We ran r2SCAN+rVV10 on SbTe2F6 (#2) (remark: no self-trapped carrier was found) and found that its self-trapping energy E_ST of a hole is 0.00 eV.

We ran r2SCAN+rVV10 on KInTe2 (#140) (remark: no self-trapped carrier was found) and found that its self-trapping energy E_ST of a hole is 0.00 eV.

When Tl3TaSe4 (#217) is calculated with DFT-r2SCAN (remark: no self-trapped carrier was found), the self-trapping energy E_ST of a hole is 0.00 eV.

We ran DFT-r2SCAN on Ti(CO3)2 (#205) and found that its self-trapping energy E_ST of a hole is 0.56 eV and its hole polaron level above the VBM is 1.72 eV.

When Cu3VO4 (#121) is calculated with DFT-r2SCAN (remark: no self-trapped carrier was found), the self-trapping energy E_ST of a hole is 0.00 eV.

When Mg2SnGeP4 (I-4) is calculated with DFT-r2SCAN (remark: no self-trapped carrier was found), the self-trapping energy E_ST of a hole is 0.00 eV.

When Mg2Te3O8 (#15) is calculated with DFT-r2SCAN, the self-trapping energy E_ST of a hole is 0.73 eV and the hole polaron level above the VBM is 1.98 eV.

We ran DFT-r2SCAN on geikielite (MgTiO3) and found that its self-trapping energy E_ST of a hole is 0.701 eV and its hole polaron level above the VBM is 1.92 eV.

We ran DFT-r2SCAN on ZnIn2GeN4 (#31) (remark: no self-trapped carrier was found) and found that its self-trapping energy E_ST of a hole is 0.00 eV.

When YCuOSe (P4/nmm) is calculated with DFT-r2SCAN (remark: no self-trapped carrier was found), the self-trapping energy E_ST of a hole is 0.00 eV.

We ran DFT-r2SCAN on Mg7Al22O40 (#8) and found that its self-trapping energy E_ST of a hole is 1.163 eV and its hole polaron level above the VBM is 2.51 eV.

We ran DFT-r2SCAN on Zn2AuBS4 (#121) (remark: no self-trapped carrier was found) and found that its self-trapping energy E_ST of a hole is 0.00 eV.

When LiNbO2 (P63/mmc) is calculated with DFT-r2SCAN (remark: no self-trapped carrier was found), the self-trapping energy E_ST of a hole is 0.00 eV.

We ran DFT-r2SCAN on InGa2AlO6 (#8) and found that its self-trapping energy E_ST of a hole is 0.76 eV and its hole polaron level above the VBM is 1.92 eV.

We ran DFT-r2SCAN on LiNbO3-type MgSnO3 and found that its self-trapping energy E_ST of a hole is 0.67 eV, its hole polaron level above the VBM is 1.83 eV and its depth of the small hole polaron state localised on oxygen is 1.83 eV.

When Zn5SeS4 (#119) is calculated with DFT-r2SCAN (remark: no self-trapped carrier was found), the self-trapping energy E_ST of a hole is 0.00 eV.